We ran PBEsol ΔSCF on r²SCAN+rVV10 geometries on a C atom (bonded to H and 2 C; one of 4 alike) of intact adsorbed MgCp2 on pristine GaN (10-10) facet (at a coverage of 1.01/nm²) (remark: not checked against measurements; partly dissociated, with a bond stretched by over 18%) and found that its core-level C 1s binding-energy shift (relative to C bonded to H, 2 C and Mg in gaseous MgCp2) is -0.57 eV.
We ran HSE06 ΔSCF on r²SCAN+rVV10 geometries on a C atom (bonded to 2 C and O) of intact adsorbed hexafluoroacetylacetone (enol) on clean (001) face of HfO2 in the monoclinic phase (at a coverage of 0.95/nm²) (remark: not checked against measurements; the surface is metastable, as it has a lower form; at best metastable, as a reacted form is lower; a bond of the surface opens) and found that its core-level C 1s binding-energy shift (relative to C bonded to O and 2 C in gaseous Hhfac, 1.23, 1.43 and 1.54 Å from its heavy neighbours) is -2.04 eV.
When a C atom (in C7H10NZr; bonded to 2 H, N and Zr) of the adsorbed product of the step O-Zr(C5H5)(NMe2)2* → O-Zr(C5H5)(NMeCH2)* + HNMe2 (earlier: ZrCp(NMe2)3 binds at O-H and loses NMe2 as HNMe2) on hydroxylated monoclinic ZrO2 (-111) facet with 4.5 μ-OH groups per nm² (at a coverage of 0.75/nm²) is calculated with HSE06 ΔSCF on r²SCAN+rVV10 geometries (remark: not checked against measurements; the product may have lower forms), the core-level C 1s binding-energy shift (relative to C bonded to 3 H and N in gaseous ZrCp(NMe2)3) is -2.75 eV.
When C on O's site next to Zr on Al's site in α-Al2O3 [R-3c] (charge -1, atom: C with 3 Al at 1.86 to 1.95 Å and 1 Zr at 1.96 Å, part of the defect) is calculated with HSE06 ΔSCF on r²SCAN geometries (remark: such values missed their lab check), the core-level C 1s binding-energy shift (relative to C on Al's site at charge +1) is -13.21 eV.
We ran RPBE ΔSCF on r²SCAN+rVV10 geometries on a C atom (bonded to H, 2 C and Hf; one of 8 alike) of intact adsorbed Hf(MeCp)2Me(OMe) on (2×2)-O/Ru(0001) (0.25 ML, hcp hollow) (at a coverage of 0.57/nm²) (remark: not checked against measurements; at best metastable, as a reacted form is lower) and found that its core-level C 1s binding-energy shift (relative to C bonded to H, 2 C and Hf in gaseous Hf(MeCp)2Me(OMe), a mean over 8 such atoms, after adding the adsorbate-free surface's work function) is -0.21 eV.
We ran r²SCAN ΔSCF on r²SCAN+rVV10 geometries on a C atom (in C11H20O2; bonded to H and 2 C) of reacted 2,2,6,6-tetramethyl-3,5-heptanedione (enol) (inserted into a surface Si-N bond) on NH2/NH-terminated a-Si3N4 (4.3 NH2 nm⁻², 4.3 NH nm⁻²) (at a coverage of 0.43/nm²) (remark: not checked against measurements; one small patch, and a learned potential made the glass; the surface is metastable, as it has a lower form; other products may be lower) and found that its core-level C 1s binding-energy shift (relative to C bonded to H and 2 C in gaseous Hthd) is -1.76 eV, its initial-state part of the C 1s shift (relative to C bonded to H and 2 C in gaseous Hthd) is -0.73 eV and its final-state (screening) part of the C 1s shift (relative to C bonded to H and 2 C in gaseous Hthd) is -1.03 eV.
When Au_i in 4H-silicon carbide [P63mc, no. 186] (4H polytype, charge -1, on the Si site with 4 C at 1.88 to 1.89 Å, atom: C with 3 Si at 1.81 to 1.82 Å and 1 Au at 2.07 Å, 2.1 Å from the defect) is calculated with r²SCAN ΔSCF (remark: such values missed their lab check), the core-level C 1s binding-energy shift (relative to the same site in the perfect crystal) is -1.23 eV, the core-level C 1s binding-energy shift (relative to the mean over C's sites in the perfect crystal) is -1.25 eV, the initial-state part of the C 1s shift (relative to the same site in the perfect crystal) is -1.06 eV and the final-state (screening) part of the C 1s shift (relative to the same site in the perfect crystal) is -0.17 eV.
We ran HSE06 ΔSCF on r²SCAN+rVV10 geometries on a C atom (bonded to 3 H and C; one of 2 alike) of intact adsorbed iPrOH on hydroxylated wurtzite ZnO(0001) (5.6 bridging OH/nm²) (at a coverage of 0.92/nm²) (remark: not checked against measurements; the slab has an unscreened polarization field; at best metastable, as a reacted form is lower; a bond of the surface opens) and found that its core-level C 1s binding-energy shift (relative to C bonded to 3 H and C in gaseous iPrOH, a mean over 2 such atoms) is -1.79 eV.
We ran PBEsol ΔSCF on r²SCAN+rVV10 geometries on a C atom (bonded to 3 C) of intact adsorbed Pt(MeCp)Me3 on bare Ge(100), with buckled dimers (p(2×2)) (coverage 0.78 per nm²) (remark: not checked against measurements; partly dissociated, with a bond stretched by over 18%; at best metastable, as a reacted form is lower; less sure, as electrons probably drifted into a level that the hole pulls down) and found that its core-level C 1s binding-energy shift (relative to C bonded to 3 C and Pt in gaseous Pt(MeCp)Me3) is -1.38 eV.
When a C atom (in C3H9OSi; bonded to 3 H and C) of the adsorbed product of the step O-H* + SiHMe(OEt)2 → O-SiHMe(OEt)* + EtOH on amorphous SiO2 with 4.1 OH per nm² (coverage 0.69 per nm²) is calculated with HSE06 ΔSCF on r²SCAN+rVV10 geometries (remark: not checked against measurements; one small patch, and a learned potential made the glass; the surface is metastable, as it has a lower form; the product may have lower forms), the core-level C 1s binding-energy shift (relative to C bonded to 3 H and C in gaseous SiHMe(OEt)2) is -0.16 eV.
We ran PBEsol ΔSCF on r²SCAN+rVV10 geometries on a C atom (in a molecule with no bond to the surface; bonded to 2 H, N and C; one of 3 alike) of intact adsorbed NEt3 on pristine copper (111) substrate (at a coverage of 1.14/nm²) (remark: not checked against measurements; a charge-transfer final state, so the main line may lie higher) and found that its core-level C 1s binding-energy shift (relative to C bonded to 2 H, N and C in gaseous NEt3, after adding the adsorbate-free surface's work function) is -0.87 eV.
When a C atom (in C4H13N2OTi; bonded to 3 H and N; one of 4 alike) of the adsorbed product of the step O-Ti(NMe2)3* + OH → O-Ti(NMe2)2(OH)* + NMe2 (earlier: Ti(NMe2)4 binds at O-H and loses NMe2 as HNMe2) on hydroxylated anatase TiO2(001) at a terminal OH coverage of 4.7 nm⁻² (at a coverage of 0.78/nm²) is calculated with r²SCAN ΔSCF on r²SCAN+rVV10 geometries (remark: not checked against measurements; the real surface's full reconstruction is left out; the product may have lower forms), the core-level C 1s binding-energy shift (relative to C bonded to 3 H and N in gaseous Ti(NMe2)4, a mean over 8 such atoms) is -0.33 eV, the initial-state part of the C 1s shift (relative to C bonded to 3 H and N in gaseous Ti(NMe2)4, a mean over 8 such atoms) is 0.57 eV and the final-state (screening) part of the C 1s shift (relative to C bonded to 3 H and N in gaseous Ti(NMe2)4, a mean over 8 such atoms) is -0.90 eV.